Simulation summary

formula	system	theory	remark	binding energy offset of the hafnium 4f7/2 photoemission peak from the substrate's own peak [eV]	initial-state term of ΔE_B(Hf 4f7/2) relative to the substrate line [eV]	final-state term of ΔE_B(Hf 4f7/2) relative to the substrate peak [eV]
bare monoclinic HfO2(-111)	surface Hf atom (bonded to 6 O, and to N of the adsorbate; 0.9 Å below the adsorbate-free surface's top heavy atom; one of 3 alike) beside the adsorbed product of the step Ta(NMe2)5 → Ta(NMe2)4* + NMe2*, coverage 0.76 per nm²	r2SCAN ΔSCF on r2SCAN+rVV10 geometries	its lab check passed, but had no case like this; the product may have lower forms; less sure for a transition metal in a compound	-0.02	0.02	-0.04